dissociation of [HfCl(OH)(H2O)6]²⁺ into [HfCl(OH)2(H2O)4]⁺, H2O and H⁺ in water by ωB97M-V/SMD//B3LYP-D4 with no outer waters and a literature proton hydration energy (remark: this method missed its lab check; the method's mean absolute error on like measurements is 4.1 log units) -> pKa (25 °C) -3.3, standard molar Gibbs energy of reaction at 25 °C -19.1 kJ mol⁻¹
Si–C bond cleavage by HF in the low-k organosilicate cluster model Si(OSiH3)3-CH3 in aqueous solution, 1 M etchant, +3 explicit H2O, direct reaction, no adduct formed by DLPNO-CCSD(T)/CBS//B3LYP-D4 plus ωB97M-V/SMD solvation (remark: this method missed its lab check) -> maximum Gibbs energy rise from the reactants or any minimum to a later transition state at 25 °C 187.1 kJ mol⁻¹, log10 of the pseudo-first-order Eyring rate constant per bond in s⁻¹ at 25 °C and 1 mol/L etchant -20.0
In-Ga-Zn oxide (amorphous, 1:3:2 metal atomic ratio), Ga atom (bonded to 4 O; 3.80 Å from the defect) at interstitial H (charge +1; as a hydroxyl; nearest metals Zn at 2.4 Å, In at 2.4 Å, Zn at 2.5 Å, Zn at 2.7 Å and Zn at 2.7 Å) by LAK on r2SCAN geometries (remark: such values missed their lab check; a learned potential made the glass) -> quadrupole interaction constant C_Q of the ⁷¹Ga nucleus 5.8 MHz
NO(a) → N(a) + O(a) on the Si-terminated (111) face of the C54 polymorph of TiSi2 by rev-vdW-DF2 (remark: this method missed its lab check) -> forward barrier Ea,fwd, referenced to the adsorbed reactant 0.06 eV